At the HSE level, the (11-20) surface plane of trigonal CaAg2S2 (space group P-3m1) (10.3 Å slab) shows an E_vac − E_CBM of 3.36 eV. At the PBEsol+U level, the (100) surface plane of monoclinic VAlO3 (space group P2_1/m) (14.7 Å slab) (remark: not the ground state) shows an E_vac − E_CBM of 4.00 eV.